At the DFT-PBEsol level, a (1 0 0) slab of PdGa₃ (space group Cmcm) (slab thickness = 5.1 Å) shows an electron work function of 4.30 eV.
According to DFT-HSE06, a film, in (110) orientation, of Mg₃Zn₂In (around 9 Å in thickness, indices relative to the ordered structure's axes) has an electron work function of 3.76 eV.
According to SOGGA, a (112̄0) slab of Co₄NiCu (space group P3m1) (slab thickness = 6.1 Å) has an electron work function of 4.48 eV.
At the MVS level, a (112̄0) slab of Ca₂RhAl (space group R3m) (slab thickness = 8.4 Å) shows an electron work function of 3.09 eV.